Within WC, the (10-10) surface of wurtzite BP (P63mc) (5.5 Å film) is found to have a CBM depth below vacuum of 4.34 eV.